Computed values

r2SCAN predicts that a C dopant on an Al site in wurtzite aluminum nitride (in the q = +1 charge state) has a distance from C to N (the nearest N) of 1.57 Å, a stretching force constant between C and N (the nearest N) of 2.0 eV/Å², a distance from C to N (the 2nd to 4th nearest N) of 1.59 Å and a stretching force constant between C and N (the 2nd to 4th nearest N) of 0.4 eV/Å².